Simulation summary

Task: estimate the r2SCAN result for Mg7Bi (Fm-3m).
Answer: ΔEf -0.04 eV per atom

Q: What does r2SCAN+U give for triclinic K₂MoCl₄F₂ (P1̄)?
A: The density of states effective mass for electrons is 9.2 m_0, the effective conduction band density of states (300 K) is 7e+20 cm⁻³, the ΔE to next CB (same spin) is 1.10 eV, the effective mass of a hole (m*h) is 26 m_0, the hole DOS effective mass is 13 m_0 and the valence band effective density of states Nv at room temperature is 1.2e+21 cm⁻³.

Q: What does r2SCAN give for orthorhombic RaLaAlO₄ (P2₁2₁2₁)?
A: The electric field gradient Vzz at Ra is 18.7 ×10²¹ V/m², the EFG asymmetry parameter η at the Ra site is 0.77, the electric field gradient Vzz at La is 12.1 ×10²¹ V/m², the EFG asymmetry parameter η at the La site is 0.62, the abs(CQ) for La is 60.2 MHz and the maximum lanthanum nuclear quadrupole resonance (NQR) frequency is 12.4 MHz.

Q: What does r2SCAN+U give for RbCeMgCl6 (P-31c)?
A: The energy above the ground-state hull is 36 meV per atom and the mass density is 2.60 g/cm3.

Q: What does r2SCAN give for rhombohedral Mg₄Ag₃Bi (R3̄m)?
A: The silver 4d occupation number per atom is 9.9, the occupied Ag 4d band center relative to the Fermi level is -5.44 eV, the bismuth 6s occupation number per atom is 1.9, the occupied Bi 6s band center relative to the Fermi level is -11.39 eV, the bismuth 6p occupation number per atom is 4.6 and the occupied Bi 6p band center relative to the Fermi level is -2.91 eV.

Q: What does r2SCAN give for monoclinic LiSiF₅ (C2/c)?
A: The electron effective mass is 0.68 m_0.

Task: estimate the r2SCAN result for tetragonal CaNiAgGe₂ (I4̄m2).
Answer: unscreened Drude plasma frequency ħω_p 5.16 eV, minimum Drude plasma frequency over polarization directions 4.77 eV, lowest plasmon energy 13.69 eV, fraction of incident sunlight absorbed by an opaque specimen 44 %, T_vis of a 10 nm film 40 % and energy width ΔE of the hyperbolic window 0.00 eV

Task: estimate the r2SCAN result for tetragonal Cu₄ScTe₄ (I4̄2m).
Answer: ε2^inter(3 eV) 11 and ε2^inter(5 eV) 8.7

Q: What does r2SCAN give for tetragonal Rb₃ReH₈ (I4̄2m)?
A: The ab-plane effective electron mass is 1.0 m_0 and the c-axis electron effective mass is 0.94 m_0.

Q: What does r2SCAN+U+rVV10 give for triclinic MoBr₂Cl₃ (P1̄)?
A: The atomic volume is 26.7 Å3/atom.

Q: What does r2SCAN give for monoclinic K₂Ce(NO₃)₆ (P2₁/c)?
A: The energy above the ground-state hull is 0.0 meV per atom, the E_coh is 4.13 eV per atom and the mass density is 2.78 g/cm3.

Q: What does r2SCAN give for tetragonal Ca₂NiRuGe₂ (P4̄m2)?
A: The electric field gradient Vzz at Ca is 0.46 ×10²¹ V/m², the EFG asymmetry parameter η at the Ca site is 0.38, the abs(CQ) for Ca is 0.455 MHz, the maximum calcium nuclear quadrupole resonance (NQR) frequency is 0.096 MHz, the electric field gradient Vzz at Ni is -1.09 ×10²¹ V/m² and the EFG asymmetry parameter η at the Ni site is 0.00.